Rb₂CuNiO₄ (space group Fdd2) | r2SCAN+U | oxygen 2p occupation number per atom 5.1 | VBM-referenced center of mass of the occupied O 2p partial DOS -2.46 eV
CaWON₂ (space group P1) | r2SCAN shifted to the HSE06 gap | refractive index at 589 nm normal to the ab plane 2.31 | principal refractive index at 589 nm (14° from a) 2.60 | refractive index n at 44° from [010] (λ = 589 nm) 2.82